Simulation summary

1. V₃Sn(110) (Pm-3n)/ZrIr₃(110) (Pm-3m) interface: r2SCAN+rVV10 interface separation energy 7.21 J/m^2, shortest nearest-neighbor distance across the interface 2.31 Å, ΔΦ (V₃Sn relative to ZrIr₃) -0.900 eV
2. AgI(110) (F-43m)/Si(110) (Fd-3m) interface, coincidence cell 3: r2SCAN+rVV10 interface separation energy 1.01 J/m^2, shortest nearest-neighbor distance across the interface 2.45 Å, interfacial dipole shift -0.0358 eV